{"formula": "Pd7Cu", "sg": "Fm-3m", "xc": "optB86b-vdW", "density of states within about 0.4 eV of the Fermi level [states/eV per atom]": 1.371}
{"formula": "FeMnSi₂", "sg": "P4/mmm, no. 123", "case": "Ru_Fe, 1 in 8", "xc": "vdW-DF-cx", "density of states within about 0.4 eV of the Fermi level [states/eV per atom]": 0.715}
{"formula": "orthorhombic TiLaO₃", "case": "Sn_Ti, 1 in 8", "xc": "HSE06", "remark": "doubtful: the cells may be in different spin or electronic states, so their differences needn't come from the stated change", "density of states within about 0.4 eV of the Fermi level [states/eV per atom]": 0.309}
{"formula": "In₂Ag₃Au₂", "sg": "C2/m, no. 12", "case": "Pd_Ag (next to 5 Ag, 4 Au and 3 In), 1 in 12", "xc": "BEEF-vdW", "density of states within about 0.4 eV of the Fermi level [states/eV per atom]": 0.273}
{"formula": "Ge3Si3C4", "sg": "Imm2", "xc": "rMS-RPBEl", "density of states within about 0.4 eV of the Fermi level [states/eV per atom]": 0.128}
{"formula": "Cr3Si-type AlNb₃", "case": "Be_Al, 1 in 8", "xc": "MS1", "density of states within about 0.4 eV of the Fermi level [states/eV per atom]": 1.199}
{"formula": "IrTi₂Ge₂", "sg": "C2/m, no. 12", "xc": "MS1", "density of states within about 0.4 eV of the Fermi level [states/eV per atom]": 0.584}
{"formula": "SnNiHf₄", "sg": "P4/mcc, no. 124", "xc": "BEEF-vdW", "density of states within about 0.4 eV of the Fermi level [states/eV per atom]": 1.084}
{"formula": "Al₃CuNiPdY₃", "sg": "P3, no. 143", "case": "Pd_Al×, 27-atom cell", "xc": "HSE06", "density of states within about 0.4 eV of the Fermi level [states/eV per atom]": 0.534}
{"formula": "Mo₂TaC₂", "sg": "C2/m, no. 12", "xc": "r²SCAN", "density of states within about 0.4 eV of the Fermi level [states/eV per atom]": 0.476, "shear modulus (Hill average) [GPa]": 114.4, "Young's modulus (Hill average) [GPa]": 304.4, "Poisson's ratio (Hill average)": 0.331, "longitudinal speed of sound in a polycrystal [km/s]": 6.404, "transverse speed of sound in a polycrystal [km/s]": 3.221}
{"formula": "ZrGa2Al", "sg": "I-4m2", "xc": "PBEsol", "density of states within about 0.4 eV of the Fermi level [states/eV per atom]": 0.308}
{"formula": "ordered Ga₂.₅Al₀.₅NAs₂", "sg": "Cm, no. 8", "case": "Bi_As (site 4 of 4), 1 in 12", "xc": "PBEsol", "remark": "doubtful: it relaxed to a cell whose proportions differ from the given one's by over 8%", "density of states within about 0.4 eV of the Fermi level [states/eV per atom]": 0.062}
{"formula": "AlPt₃", "sg": "I4/mcm, no. 140", "case": "Pb_Pt (site 1 of 2), 1 in 24", "xc": "HSE06", "density of states within about 0.4 eV of the Fermi level [states/eV per atom]": 0.330}
{"formula": "ZrMnFeP2", "sg": "I-4m2", "case": "neutral P-on-Mn antisite, 25-atom cell", "xc": "LDA", "density of states within about 0.4 eV of the Fermi level [states/eV per atom]": 0.585}
{"formula": "Ru₂SrGeP", "sg": "I4mm, no. 107", "case": "Geᵢ×, 25-atom cell", "xc": "TM", "density of states within about 0.4 eV of the Fermi level [states/eV per atom]": 0.360}
{"formula": "YScPt4Al2", "sg": "P-6m2", "case": "Ni substituting for Al, 1 in 8", "xc": "HSE06", "density of states within about 0.4 eV of the Fermi level [states/eV per atom]": 0.419}
{"formula": "Al₃Mo₂V₂", "sg": "R3̄m, no. 166", "case": "Va_V×, 28-atom cell", "xc": "r²SCAN", "density of states within about 0.4 eV of the Fermi level [states/eV per atom]": 0.548}
{"formula": "Ni₂HfSi₂", "sg": "I4/mmm, no. 139", "case": "Li_Si, 10% Li", "xc": "PBEsol", "density of states within about 0.4 eV of the Fermi level [states/eV per atom]": 0.598}
{"formula": "Hf₈C₃N₃S₂", "sg": "P3̄m1, no. 164", "case": "Va_C× (site 2 of 2), 48-atom cell", "xc": "r²SCAN", "density of states within about 0.4 eV of the Fermi level [states/eV per atom]": 0.264}
{"formula": "cubic perovskite NbBaO₃", "case": "Cd_Nb, 1 in 8", "xc": "PBEsol", "density of states within about 0.4 eV of the Fermi level [states/eV per atom]": 0.285}
{"formula": "CoTeBr", "sg": "Pmmn, no. 59", "case": "Br_Te×, 24-atom cell", "xc": "LDA", "density of states within about 0.4 eV of the Fermi level [states/eV per atom]": 1.098, "net spin moment of the cell [μB]": 0.008, "largest spin moment on one atom [μB]": 0.004}
{"formula": "NiIrCu12", "sg": "P-1", "xc": "vdW-DF", "density of states within about 0.4 eV of the Fermi level [states/eV per atom]": 0.513}
{"formula": "Pd₂Mo", "sg": "I4/mmm, no. 139", "case": "Cu_Pd, 1 in 18", "xc": "HSE06", "density of states within about 0.4 eV of the Fermi level [states/eV per atom]": 0.557}
{"formula": "Co6HfZr2Si6", "sg": "I4/mmm", "case": "Bi substituting for Si (site 1 of 3), 8.33% Bi", "xc": "r²SCAN", "density of states within about 0.4 eV of the Fermi level [states/eV per atom]": 0.534}
{"formula": "BaCaMgAu2", "sg": "I-4m2", "xc": "r²SCAN", "density of states within about 0.4 eV of the Fermi level [states/eV per atom]": 0.598}
{"formula": "θ-Al2Cu", "sg": "I4/mcm", "case": "Cd substituting for Cu, 25% Cd", "xc": "HSE06", "density of states within about 0.4 eV of the Fermi level [states/eV per atom]": 0.268}
{"formula": "IrRh3Al12", "sg": "Imm2", "xc": "LDA", "density of states within about 0.4 eV of the Fermi level [states/eV per atom]": 0.222}
{"formula": "Mg2Y3Au2AgIn", "sg": "Cm", "xc": "r2SCAN+SOC", "density of states within about 0.4 eV of the Fermi level [states/eV per atom]": 0.606}
{"formula": "Rh₄TiCa₂As₃", "sg": "P4̄m2, no. 115", "case": "Sb_As (4-fold site), 1 in 9", "xc": "r2SCAN+rVV10", "density of states within about 0.4 eV of the Fermi level [states/eV per atom]": 0.575}
{"formula": "AuPdO₂", "sg": "P6₃/mmc, no. 194", "case": "Ga_Au, 1 in 8", "xc": "r²SCAN", "density of states within about 0.4 eV of the Fermi level [states/eV per atom]": 0.541}
{"formula": "AlCo₆Mo", "sg": "P6̄m2, no. 187", "xc": "HSE06", "density of states within about 0.4 eV of the Fermi level [states/eV per atom]": 0.345, "spin polarisation near the Fermi level [%]": 15.96, "largest spin moment on one atom [μB]": 1.747}
{"formula": "AlTa₃C₂", "sg": "P6₃/mmc, no. 194", "case": "Si_C, 1 in 16", "xc": "r2SCAN+SOC", "density of states within about 0.4 eV of the Fermi level [states/eV per atom]": 0.200}